Computed values

r2SCAN+rVV10 run on o-ZrO2 (Pca2₁, polar) with 3.12% of O sites vacant and uncompensated, biaxially strained (0%) (001) film, Zr32O62 cell, single-domain polarization reversal passing through the tetragonal phase (remark: this method missed its lab check; real films switch at far lower fields) finished: intrinsic Ec from the steepest slope of the path (forward) = 11.0 MV/cm, Ec,int from the path's maximum slope, backward direction = 11.1 MV/cm
DD-PBE0 on HSE06 geometries run on beta-silicon carbide, B-Al pair (B_{C}–Al_{Si}), 3C polytype, charge -1, spin 1/2, about C3v symmetry, nucleus: C with 4 Si at 1.87 to 1.91 Å, 2.98 Å from the atom with the most spin, mean of 3 alike finished: carbon-13 contact hyperfine coupling = 17.1 MHz, anisotropic ¹³C HFC A_aniso (A∥ = A_iso + 2A_aniso) = 4.82 MHz, net spin within the atom's Voronoi cell = 0.045 electrons
hybrid DFT (HSE06) run on monoclinic zirconia, Pd atom occupying a Zr lattice site (Pd_{Zr}), charge -1, spin 1/2, about C1 symmetry, nucleus: Pd with 6 O at 1.97 to 2.25 Å, part of the defect and with the most spin finished: net spin within the atom's Voronoi cell = 0.665 electrons, s contribution to the site's PAW-sphere spin magnetisation = 0.002 electrons, PAW-sphere p spin population of the atom = -0.001 electrons, integrated d spin density inside the atomic PAW sphere = 0.656 electrons
hybrid DFT (HSE06) run on 2H-aluminum nitride, vacancy-Be pair (Va_{N}–Be_{Al}), ground-state configuration in each charge state (remark: not checked against measurements) finished: lowest principal elastic dipole moment at charge +1 and EF = Ev (positive sign: defect expands the lattice) = -6.7 eV, intermediate principal component of the defect elastic dipole in charge state +1, Fermi energy at the valence-band maximum, positive for a defect that expands the host = -2.0 eV, largest principal value of the elastic dipole tensor in charge state +1 with the Fermi level at the VBM (positive for lattice expansion) = 3.4 eV
r2SCAN+rVV10 run on hydrogenated amorphous Si network (H12Si108) in which 10% of the atoms are H, reaction Si-Si + CH3OH → Si-OCH3 + H-Si of one molecule with one Si-Si bond, typical homopolar bond of 2.29 Å, target Si with 2 H and 2 Si neighbours, departing Si with 4 Si neighbours making 101°, 103°, 132° with the bond (remark: barely checked against measurements; a learned potential made the glass; other bonds change too; some cells of the glass have a lower form; probably about 0.2 eV too low, to judge by coupled cluster on molecules; the highest of 2 saddles; the attacked bond doesn't fully break; a higher saddle may lie on the way) finished: barrier height ΔE‡ relative to the infinitely separated molecule and glass = 2.63 eV
rev-vdW-DF2 with HSE06 band edges run on ZnMgSe2 in P-4m2, Si at an interstitial site (Si_{i}), atomically ordered alloy, each species in equilibrium with its pure elemental phase (remark: a lower state may be missing; not checked against measurements) finished: formation energy with the Fermi level at midgap = 3.10 eV, thermodynamically stable charge state at EF = E_VBM + Eg/2 = 2 e
PBEsol on r2SCAN+rVV10 geometries run on ferroelectric orthorhombic (Pca2_1) Hf0.5Zr0.5O2(111) sandwiched between short-circuited Rh(111) electrodes, 6 cation planes thick, ordered alloy, fcc Rh strained to fit the film, abrupt single-domain model, polarization counted from cubic fluorite, with 1/2 F added for each outermost cation at its top interface, polarized toward the top interface (remark: the same calculation in HSE06 missed its lab check; rough, as the potential in the film isn't linear; the film became distorted at an interface) finished: conduction-band offset from the electrode Fermi level (P away from the interface) = 1.95 eV, n-type SBH (polarization into the interface) = 2.19 eV, hole SBH at the interface on the tail side of the polarization vector = 2.15 eV, hole SBH at the interface on the head side of the polarization vector = 1.91 eV
r2SCAN+rVV10 run on (Zn, Ge)-codoped w-GaN with Zn on 25% and Ge on 25% of cation sites, unstressed, disorder represented by a single Ga24Zn12Ge12N48 quasirandom cell finished: mean Z* of N normal to the c axis = -2.61 e, mean Z*33 of N (3 ∥ c) = -2.73 e
HSE06 on r2SCAN geometries run on a-InGaZnO4, O atom (bonded to 1 In, 1 Ga and 1 Zn; 3.62 Å from the defect) at an O vacancy with one H 4.0 Å away (charge -1; as H on metal; the missing O was bonded to 1 In, 1 Ga and 1 Zn; the metals nearest to the vacant site are Ga at 1.4 Å, In at 1.7 Å, Zn at 2.2 Å, Zn at 3.3 Å and In at 3.5 Å) (remark: such values missed their lab check; a learned potential made the glass; metals trap two of the electrons, and in HSE06 such forms are almost never as stable as charge +1) finished: ¹⁷O quadrupole coupling constant (C_Q) = 4.74 MHz
HISS run on an O vacancy near the interface of ZrO2/SiO2 on Si(001), 0.4 Å into the amorphous SiO2 from interface 3, the second interface of SiO2 with ZrO2, at a site bonded to 1 Si + 2 Zr, Fermi level at the VBM of Si, against O2 molecules (remark: one site in one model; not converged with the cell's size; not checked against measurements) finished: E_f (q = +1) = 6.72 eV
r2SCAN on r2SCAN+rVV10 geometries run on hydroxylated monoclinic HfO2(-111), with 2.3 terminal OH and 2.3 bridging OH per nm², surface Hf atom (bonded to 6 O, and to N of the adsorbate; 1.8 Å below the adsorbate-free surface's top heavy atom; one of 2 alike) beside the adsorbed product of the step O-H* + Sn(NMe2)4 → O-Sn(NMe2)3* + HNMe2, coverage 0.76 per nm² (remark: the product may have lower forms; less sure, as electrons probably drifted into a level that the hole pulls down) finished: final-state partial charge on Hf from Bader analysis, including the charge of the core hole = 2.76 e
r2SCAN with a full core hole run on amorphous InZnO_x (In/Zn = 1/5), O atom (neighbours Zn at 1.94 Å (which has 3 O), Zn at 2.00 Å (4 O), Zn at 2.00 Å (4 O), Zn at 2.09 Å (4 O); 2.35 Å from the defect) at an O vacancy (charge +2; the missing O was bonded to 4 Zn; nearest metals Zn at 2.0 Å, Zn at 2.4 Å, Zn at 2.4 Å, Zn at 2.5 Å and Zn at 3.2 Å), 1 eV line broadening, absolute energy scale set by the measured peak of ZnO (remark: such values missed their lab check; a learned potential made the glass; includes a lasting rearrangement of the glass) finished: O K-edge absorption onset at a cross section of 0.25 Mb = 531.80 eV, spectral centroid Ec of the oxygen K-edge absorption in the range 528 to 548 eV = 538.52 eV, oxygen K-edge absorption peak energy (1st of 3 peaks) = 534.6 eV, energy of the 2nd of 3 peaks in the O K-edge XANES = 537.9 eV, E_peak (O K-edge absorption, peak 3 of 3) = 545.3 eV
DFT (PBEsol) run on isolated W adatom on W-doped Cu(111) (25% substitution in the first layer) (remark: the added element's arrangement is assumed) finished: d_min(adatom–Cu) at the saddle point of the lowest-energy hopping path = 2.28 Å, hTS of the easiest hop (zero at the clean surface's outermost atom) = 1.47 Å, Bader charge in the transition state (TS) of the easiest hop = 0.22 e, magnitude of the adatom's Hirshfeld spin moment at the transition state of the lowest-barrier hop = 0.00 μ_B
r2SCAN-D4//rev-vdW-DF2 run on solid La(C12H19N2)3 (C12H19N2 has SMILES CC(C)N=C(C#CC1CC1)[N-]C(C)C), P-1 molecular crystal, 2 f.u. per primitive unit cell, hypothetical packing using the Ho analogue as template, disorder reduced to one ordered configuration (remark: the same calculation in rev-vdW-DF2 missed its lab check on differences between like compounds) finished: static sublimation energy without vibrational contributions = 174.6 kJ mol⁻¹, molar enthalpy of sublimation at T = 298 K, taken as the electronic sublimation energy minus 2RT = 169.6 kJ mol⁻¹, DFT-D4 dispersion term in the electronic sublimation energy = 124.0 kJ mol⁻¹
r2SCAN on HSE06 geometries run on HfZrO4 in Pc, N on O's site next to Sr on Hf's site, polar orthorhombic phase, Hf and Zr in alternate (001) planes, charge 0, spin 1/2, on the O site with 2 Hf and 1 Zr at a mean 2.11 Å, about C1 symmetry, nucleus: Hf with 7 O at 2.03 to 2.37 Å, 3.0 Å from the atom with the most spin finished: net spin within the atom's Voronoi cell = 0.009 electrons
ωB97X-D3(BJ) run on transition state of the gas-phase ligand exchange Mo(CH2CHCH2)Cp(CO)2 + SiH2Cl2 → MoHCp(CO)2 + SiHCl2CH2CHCH2, singlet-state reaction finished: breaking molybdenum–carbon bond distance = 2.36 Å, order of the breaking molybdenum-carbon bond from Mayer analysis = 0.86, breaking silicon–hydrogen bond distance = 1.60 Å, order of the breaking silicon-hydrogen bond from Mayer analysis = 0.56, forming Mo–H bond length = 1.84 Å, Mayer bond order of the developing molybdenum–hydrogen bond = 0.37
HSE06 on r2SCAN+rVV10 geometries run on wurtzite Al0.67Sc0.33N alloyed with Si at 2.08% of the metal sites and C at 2.08% of the non-metal sites, zero stress, one Al31Sc16SiCN47 SQS supercell, coherent switching path through the planar layered-hexagonal structure finished: calculated band gap (at the transition state) = 2.65 eV
hybrid DFT (HSE06) run on substitutional Al on an Ga site with added F near the amorphous HfO2/amorphous InGaZnO4 interface, 6.4 Å into the a-InGaZnO4 from interface 1 (remark: one site in one model; not checked against measurements) finished: F binding energy with EF at the valence band edge of a-InGaZnO4 (free-atom reference, positive = bound) = 0.96 eV, fluorine binding energy (positive when bound, relative to the free atom) for a midgap Fermi level in amorphous InGaZnO4 = 2.27 eV, Eb(F) at EF = EC of a-InGaZnO4 (vs. free F atom, Eb > 0 means bound) = 3.58 eV
rev-vdW-DF2 run on clean W(110), ordered monolayer of the carboxylic acid C12H24O3 (R-COOH → RCOO* + ½ H2, R = 11-hydroxyundecyl), Γ = 4.04 molecules nm⁻², 2/cell (remark: not checked against measurements; a carboxylate has bent over, and binds through its carbon too) finished: energy of reaction per attached molecule starting from the unfunctionalised substrate and the gas (negative if downhill) = -3.11 eV, grafting energy per unit area from the vapour onto the ungrafted surface (negative = favourable) = -12.6 eV/nm²
optB88-vdW//rev-vdW-DF2 run on reaction MoH2Cp2* + H* → MoHCp2* + H2* on Si-terminated tetragonal MoSi2(112) precovered with 7.3 H per nm², 1.65 nm² surface supercell (remark: the same calculation in rev-vdW-DF2 missed its lab check on clean surfaces' barriers; the surface itself rearranges) finished: E_act vs. separately adsorbed reactants = 1.03 eV
HSE06 on r2SCAN geometries run on bulk BP (F-43m) in which 1.56% of the phosphorus sites are occupied by silicon (impurity density 6.7×10²⁰ cm⁻³), periodic neutral impurities, r2SCAN lattice of the undoped host, spin-orbit coupling neglected (remark: not checked against measurements) finished: band velocity at EF normalised to the undoped value after correction for band folding by the dopant array = 0.96, spectral weight of the band crossing EF after unfolding = 89 %, Si-projected weight of the band at EF = 3.3 %, projected weight of the undoped band on the atom to be replaced, at the Fermi surface = 0.9 %
hybrid DFT (HSE06) run on zincite (zinc oxide), Pd atom occupying a Zn lattice site (Pd_{Zn}), charge -1, spin 1/2, about Cs symmetry, nucleus: O with 3 Zn at 1.90 to 1.95 Å and 1 Pd at 2.11 Å, 2.11 Å from the atom with the most spin, mean of 2 alike finished: isotropic hyperfine interaction with the oxygen-17 nucleus = -9.40 MHz, ¹⁷O anisotropic HFCC A_aniso (A∥ = A_iso + 2A_aniso) = -9.17 MHz, eQV_zz/h at the ¹⁷O nucleus = 1.21 MHz, EFG asymmetry (Vxx − Vyy)/Vzz = 0.45, net spin within the atom's Voronoi cell = 0.047 electrons, s contribution to the site's PAW-sphere spin magnetisation = 0.001 electrons
DFT (r2SCAN) run on amorphous mixed oxide of indium, gallium and zinc in the atomic proportions 5:1:3, O atom (bonded to 2 In, 1 Ga and 1 Zn; 2.57 Å from the defect) at an O vacancy with one H 3.8 Å away (charge -1; as H on metal; the missing O was bonded to 1 Ga and 2 Zn; the metals nearest to the vacant site are In at 1.6 Å, In at 1.8 Å, Zn at 1.9 Å, Zn at 3.5 Å and In at 3.6 Å) (remark: such values missed their lab check; a learned potential made the glass; it may ionize in a larger cell; metals trap two of the electrons, and in HSE06 such forms are almost never as stable as charge +1) finished: ¹⁷O quadrupole coupling constant (C_Q) = 2.29 MHz, electric-field-gradient (EFG) asymmetry η = 0.63
DFT (r2SCAN) run on grain boundary diffusion of Cu along the Σ3(112)[1-10] symmetric tilt boundary of fcc Ir (remark: this method missed its lab check) finished: migration energy of the Cu–vacancy pair on Ir sites along [1-10] = 1.71 eV, migration energy of the Cu–vacancy pair on Ir sites along [11-1] = 1.74 eV, Cu interstitial(cy) migration barrier along [1-10] = 1.25 eV